{"formula": "ScOI", "sg": "C2/m, monoclinic", "case": "biaxially strained by -3% in the (100) plane, cell otherwise fixed", "xc": "LDA", "computed band gap [eV]": 1.67}
{"formula": "Ru4CoIr7 intermetallic", "sg": "C2, monoclinic", "xc": "HSEsol", "computed band gap [eV]": 0.00}
{"formula": "CrMoRu6 intermetallic", "sg": "P-6m2, hexagonal", "case": "uniaxially strained by +3% along [11-20]", "xc": "HSE06", "computed band gap [eV]": 0.00}
{"formula": "Ge8SiC7", "sg": "P3m1, trigonal", "case": "-0.8% isotropic strain within the (0001) plane", "xc": "r2SCAN", "computed band gap [eV]": 0.00}
{"formula": "Pt2CoAl2", "sg": "I4/mmm", "xc": "PBEsol", "computed band gap [eV]": 0.00}
{"formula": "AuCuBi2O2S2", "sg": "P-4m2, tetragonal", "xc": "r2SCAN+D3(BJ)", "computed band gap [eV]": 0.58}
{"formula": "InAl2P2As", "sg": "P3m1, trigonal", "case": "constrained to the GaAl2P2As lattice", "xc": "TPSS", "computed band gap [eV]": 0.73}
{"formula": "gray As", "case": "+2.4% isotropic strain within the (0001) plane", "xc": "B3PW91", "computed band gap [eV]": 0.00, "expt.": "unstrained As (grey amorphous): band gap 1.2 eV (300 K)"}
{"formula": "InAl3AsPSb2", "sg": "I212121, orthorhombic", "xc": "evGW0@r2SCAN", "computed band gap [eV]": 1.65}
{"formula": "chromium hafnium niobium nitride CrHf2NbN4", "sg": "I-4m2, tetragonal", "xc": "HSE06", "computed band gap [eV]": 0.00}
{"formula": "cobalt arsenide Co3As", "sg": "Pm-3n, cubic", "xc": "PBEsol+DMFT", "computed band gap [eV]": 0.00}
{"formula": "P3AsS6", "sg": "P21/m, monoclinic", "case": "constrained to the Sb3AsS6 lattice", "xc": "r2SCAN+D3(BJ)", "remark": "doubtful: the gap is so narrow that the bands may be crossed or inverted", "computed band gap [eV]": 0.11}
{"formula": "TiCo2PtSi4", "sg": "Pm", "xc": "r2SCAN", "computed band gap [eV]": 0.00}
{"formula": "titanium carbide Ti2C", "sg": "P-3m1, trigonal", "case": "constrained to the Zr2C lattice", "xc": "r2SCAN", "computed band gap [eV]": 0.00}
{"formula": "WMoS3Se", "case": "2D form, uniaxial strain of +2% in the sheet plane, transverse to the shortest primitive vector, no Poisson relaxation", "xc": "HSE06", "computed band gap [eV]": 2.00}
{"formula": "Al4N2AsSb", "sg": "Pmm2, orthorhombic", "xc": "LDA", "computed band gap [eV]": 0.00}
{"formula": "SnPt2S3Se3", "sg": "P3m1, trigonal", "case": "-0.8% isotropic strain within the (0001) plane", "xc": "rev-vdW-DF2", "computed band gap [eV]": 0.61}
{"formula": "lanthanum copper germanide LaCuGe", "sg": "P-6m2, hexagonal", "case": "-0.75% isotropic strain within the (0001) plane", "xc": "vdW-DF3-opt1", "computed band gap [eV]": 0.00}
{"formula": "Se", "sg": "R-3m", "xc": "PBEsol+SOC", "remark": "doubtful: the cells may be in different spin or electronic states, so their differences needn't come from the stated change", "computed band gap [eV]": 0.00, "expt.": "Se (P3121): band gap 1.85 eV (300 K)"}
{"formula": "sodium tin molybdenum nitride Na2SnMoN4", "sg": "I-4, tetragonal", "xc": "HSE06", "computed band gap [eV]": 2.73}
{"formula": "calcium copper oxide CaCu2O3", "sg": "Pmmn, orthorhombic", "case": "uniaxially strained by -3% along [100]", "xc": "LAK", "computed band gap [eV]": 0.00}
{"formula": "Co3Rh3Pt2 intermetallic", "sg": "Pmm2, orthorhombic", "xc": "PBEsol+DMFT", "computed band gap [eV]": 0.00}
{"formula": "BiSb2Te4", "sg": "R-3m, rhombohedral", "xc": "LDA", "computed band gap [eV]": 0.00}
{"formula": "Ge4S2SeTe", "sg": "R3m, rhombohedral", "xc": "r2SCAN", "computed band gap [eV]": 0.46}